DFT results

InNa2KF6 (space group R3, No. 146) by DFT (r2SCAN) => E_form -2.94 eV/atom
C24H26N4O6S2 (space group P-1, No. 2) by r2SCAN+rVV10 => E_form -0.25 eV/atom
AgGeTeS (space group Cm, No. 8) by r2SCAN+rVV10 => E_form -0.09 eV/atom
ZrGeTe3 (space group Pnma, No. 62) by r2SCAN+rVV10 => E_form -0.62 eV/atom
RbFrAt2O6 (space group Pm, No. 6) by DFT (r2SCAN) => E_form -0.94 eV/atom
Fe2NiGe2 (space group Pmma) by DFT (r2SCAN) => E_form -0.04 eV/atom
Zn2Pt3Pd2 (space group C2/m, No. 12) by DFT (r2SCAN) => E_form -0.36 eV/atom
NiZnP2O7 (space group P-1, No. 2) by r2SCAN+U => E_form -2.18 eV/atom
Zn3Co2Y (space group Imma, No. 74) by DFT (r2SCAN) => E_form -0.19 eV/atom
Heusler SnAg2Li (space group Fm-3m, No. 225) by DFT (r2SCAN) => E_form -0.19 eV/atom
La3Pt4Ga2 (space group C2/m) by DFT (r2SCAN) => E_form -1.15 eV/atom
FrAt2 (space group C2/m, No. 12) by r2SCAN+rVV10 => E_form -1.01 eV/atom
NbMnS4 (space group C2/m, No. 12) by r2SCAN+rVV10 => E_form -0.95 eV/atom
Ti4LaSe8 (space group R-3m, No. 166) by DFT (r2SCAN) => E_form -1.51 eV/atom
AgRh2Zr3 (space group P4/mmm, No. 123) by DFT (r2SCAN) => E_form -0.53 eV/atom
Mg3K2Cl8 (space group C2/m, No. 12) by r2SCAN+rVV10 => E_form -2.25 eV/atom
La2CoZnC (space group P4/mmm) by DFT (r2SCAN) => E_form -0.25 eV/atom
Ti2Sr2O5 (space group C2/m, No. 12) by r2SCAN+U => E_form -3.16 eV/atom
Mg12ScY3 (space group P4/mmm, No. 123) by DFT (r2SCAN) => E_form -0.06 eV/atom
Bi2Eu2KRb (space group P4mm, No. 99) by r2SCAN+rVV10 => E_form -0.80 eV/atom
Ga2LaGe (space group P4/mmm, No. 123) by DFT (r2SCAN) => E_form -0.47 eV/atom
V6MgO5F19 (space group P1, No. 1) by r2SCAN+U+rVV10 => E_form -2.87 eV/atom
Al2BaSi2 (space group I4/mmm, No. 139) by DFT (r2SCAN) => E_form -0.36 eV/atom
PuCa5Te6 (space group C2/m, No. 12) by r2SCAN+rVV10 => E_form -1.82 eV/atom